Simulation summary

[DFT (r2SCAN)] Al₂CuNiRh₄ in #123: nickel site moment = 1.17 μB, rhodium site moment = 0.34 μB
[DFT (r2SCAN)] CuIrMg in #74: K0 = 156 GPa